compound  space group  case  theory  E_vac − E_CBM [eV]
YScN2  P4/mmm  (110) surface, 4.7 Å film  DFT (PBE)  2.40
In6As3SbP2  No. 157  (10-10)-oriented surface, 6.4 Å film  AM05  4.03
ZrSnS4  -  film with its surfaces parallel to the (110) planes, about 8 Å thick ({100} on the underlying cubic axes)  DFT (PBE)  5.24
CuInTe2  I-42d  (110) surface, 8.9 Å film  DFT (PBEsol)  4.10
InGaN2  -  (11-20) film, about 8 Å thick (on the ordered crystal's own axes), with Y for the outermost In  r2SCAN meta-GGA  2.13
HgMg3S2Se2  No. 156  (11-20)-oriented surface, 4.1 Å film  DFT-LDA  3.45
In2PBr  No. 31  (100)-oriented surface, 4.1 Å film  DFT (PBEsol)  4.42
InAl3AsBi3  No. 8  (010)-oriented surface, 4.4 Å film  DFT-LDA  3.73